- Hf4ZnIn2 (space group Cmmm): r2SCAN meta-GGA elastic constant (C11) 177 GPa, elastic constant (C12) 77.8 GPa, elastic constant (C13) 37.2 GPa, elastic constant (C22) 155 GPa, elastic constant (C23) 70.4 GPa, elastic constant (C33) 173 GPa
- Mg4GaSn2 (space group I4/mmm): r2SCAN meta-GGA states at Fermi level with spin-orbit coupling 0.25 per eV per atom
- C<sub>20</sub>H<sub>11</sub>Cl<sub>2</sub>F<sub>3</sub>N<sub>4</sub> (space group P-1): r2SCAN+rVV10 nearest neighbours (C–H) 1.08 Å, nearest neighbours (C–N) 1.16 Å, nearest neighbours (C–F) 1.34 Å, nearest neighbours (N–N) 1.34 Å, nearest neighbours (C–C) 1.35 Å, nearest neighbours (C–Cl) 1.72 Å
- RhNi<sub>2</sub>V (space group Pmmn): r2SCAN meta-GGA electrons per atom (filled shells, V 3d) 3.9, band centre from the Fermi level (filled shells, V 3d) -2.58 eV, electrons per atom (filled shells, Ni 3d) 8.8, band centre from the Fermi level (filled shells, Ni 3d) -2.21 eV, electrons per atom (filled shells, Rh 4d) 8.3, band centre from the Fermi level (filled shells, Rh 4d) -3.53 eV
- FeMoB<sub>2</sub> (space group Amm2): r2SCAN meta-GGA magnetic moment 0.59 μB/atom
- VNdO<sub>3</sub> (space group P-1): r2SCAN+U mean Bader charge (Nd) 2.20 e, mean Bader charge (V) 1.92 e, mean Bader charge (O) -1.37 e
- LaCsPo<sub>2</sub> (space group R-3m): r2SCAN+rVV10 mean Bader charge (Cs) 0.74 e, mean Bader charge (La) 1.70 e, mean Bader charge (Po) -1.22 e
- CuCoAs (space group P4/nmm): r2SCAN meta-GGA site moments (Co) 0.61 μB